Calculated properties

1. HfZrO4 in C2/m, C2/m order with 75% unlike pairs: TPSS (remark: doubtful: it includes the strain energy of another functional's geometry) configurational energy relative to the ordered C2/m structure containing 25% unlike pairs -1.191 meV/atom